First-principles data

We ran SevenNet-0 (machine-learned potential) on a bismuth-on-antimony substitution (Bi_Sb) in CdSbP (space group C2) (1/8 substitution) and found that its ΔE_sub is 0.25 eV.
When Ta substituting for Zr (site 1 of 2) in HfZr4C5 (space group C2/m) (1 in 12) is calculated with DFT-HSE06, the ΔE_sub is 0.05 eV.
When the (010) face of Pb6S2SeTe3 (space group C2/m) (13.2 Å thick film) is calculated with DFT-HSE06, the calculated minimum vertical band gap is 1.545 eV.
When K2MnCl4Br2 (space group I4/mmm) is calculated with DFT-PBEsol, the E_form is -1.40 eV/atom.
When Cd4HgSe5 (space group R3m) is calculated with DFT (LDA) (remark: doubtful: it includes the strain energy of another functional's geometry), the E_form is -0.46 eV/atom.
We ran DFT-PBEsol on FeRu3CoNi2 (space group Amm2) (remark: doubtful) and found that its electronic density of states near the Fermi level (within about 0.4 eV) is 1.326 states/eV per atom, its spin polarization ratio near the Fermi energy is -1.94 % and its highest spin magnetic moment among all atomic sites is 2.188 Bohr magnetons.
We ran optB86b-vdW on a neutral native antimony interstitial (Sb_i) in Hf3Ti7Ga3Sb3 (space group P-62m) (32-atom host supercell) and found that its electronic density of states near the Fermi level (within about 0.4 eV) is 0.721 states/eV per atom.
We ran DFT-r2SCAN on a neutral potassium-site vacancy (V_K) in K2Ag2ZrTe4 (space group C2) (36-atom host supercell) and found that its maximum displacement of a host atom from its unrelaxed position is 0.209 angstrom.
We ran HSE12 on a film with its surfaces parallel to the (100) planes of Zr2PtSi2Ge (≈8-Å-thick layer with the outermost Ge substituted by Ta, indices in the ordered crystal's lattice basis) and found that its work function φ is 4.15 eV.
We ran DFT-r2SCAN on a germanium-on-nickel substitution (Ge_Ni) (site 2 of 3) in Mn2Fe4Co3Ni3 (space group Pm) (1/12 substitution) and found that its electronic density of states near the Fermi level (within about 0.4 eV) is 0.810 states/eV per atom, its spin polarization ratio near the Fermi energy is -48.17 %, its M_tot per cell is 95.41 Bohr magnetons and its highest spin magnetic moment among all atomic sites is 3.318 Bohr magnetons.
When La substituting for Ba (5-fold site) in Ba2OFAt (space group C2/m) (1 in 12) is calculated with DFT-r2SCAN, the ΔE_sub is 0.05 eV.
When Ir3Zn7 (space group C2/m) is calculated with SevenNet-l3i5 (machine-learned potential), the E_form is -0.24 eV/atom.
We ran DFT-r2SCAN on a neutral phosphorus-site vacancy (V_P) (site 1 of 2) in K2P3 (space group Fddd) (K-rich limit, 40-atom supercell) and found that its energy of formation is 0.43 eV.
We ran DFT-PBEsol on the (010) face of SiGe (space group Cm) (5.9 Å slab, dangling bonds saturated with H) and found that its surface energy referenced to the bulk and molecular H2 is 0.261 J/m^2.
We ran DFT-PBEsol on Ga3Al4N3As4 (space group Imm2) and found that its electronic density of states near the Fermi level (within about 0.4 eV) is 0.138 states/eV per atom, its VRH shear modulus G is 47.11 GPa, its Young's modulus (Voigt–Reuss–Hill average) is 122.5 GPa, its ν (Hill average) is 0.299 and its empirical-model Hv is 7.114 GPa.
We ran MS-B86bl on the (0001) face of Sc4Pd2Al (space group R-3m) (14.7 Å thick film) and found that its electronic density of states near the Fermi level (within about 0.2 eV) is 0.647 states/eV per atom.